Simulation summary

ωB97M-V//r2SCAN+rVV10 gives the reaction SnH4(g) → SnH3* + H* (dissociative adsorption) at two neighbouring rebonded atoms at a step's foot (bare Si and bare Si) on Si(001)-(2×1) with SB steps having rebonded edges and H passivation away from the reaction site (4.73 nm² cell) (remark: not checked against measurements) a reaction energy with the separated reactants as the zero of energy, to the product of -3.14 eV.